amorphous SiO2 with 4.1 OH per nm², (dimethylamino)dimethyl(3,3,3-trifluoropropyl)silane adsorbed, 1.45 nm² cell
functional: ωB97M-V//r2SCAN+rVV10
remark: not checked against measurements; one patch of a glass that a learned potential made; the slab has a lower form
molecular adsorption energy (negative if bound): -1.11 eV